[r2SCAN molecular dynamics] Si(100)-(2×1), with one Cl on each dimer atom, one impact of a neutral 25 eV Ar atom, incident along the normal, on a line that passes 1.91 Å from Si 1.2 Å below the top and 0.14 Å from Si 2.5 Å below the top, slab at 0 K, depths below the host's highest atom, negative above it (remark: one trajectory, not a mean): distance from the projectile to its nearest atom (at 37.3 fs) = 2.72 Å, distance from the projectile to its nearest atom (at 43.4 fs) = 2.35 Å, distance from the projectile to its nearest atom (at 57.3 fs) = 1.61 Å, distance from the projectile to its nearest atom (at 103.3 fs) = 2.89 Å, distance from the projectile to its nearest atom (at 269.2 fs) = 2.61 Å, distance from the projectile to its nearest atom (at 389.2 fs) = 3.16 Å
[harmonic transition-state theory on rev-vdW-DF2] H-transfer step from adsorbed CH2CHC to the Ru(10-15) surface, CH2CHC* → CHCHC* + H* (remark: this method missed its lab check on barriers): log10 of the forward rate constant in s⁻¹ (200 °C) = 10.5, log10 of the forward rate constant in s⁻¹ (300 °C) = 11.0, log10 of the forward rate constant in s⁻¹ (400 °C) = 11.3, log10 of the backward rate constant in s⁻¹ (300 °C, per site at unit coverages) = 7.6